| crystal | symmetry | functional | volume [Å³/atom] |
|---|---|---|---|
| Al2ZnSe2S2 | C2 | HSE06 | 22.7 |
| AcNi2Sn2 | Fddd | r2SCAN | 22.0 |
| Rh3Ge5 | P21/c | r2SCAN | 16.3 |
| YLaTe3 | Cmcm | r²SCAN+rVV10 | 33.6 |